First-principles data

monoclinic SrLu2O2F4 [P21/c, #14] / r2SCAN+rVV10 / net moment: 0.00 μB/atom
trigonal ScTaC [P3m1, #156] / rev-vdW-DF2 / net moment: 0.00 μB/atom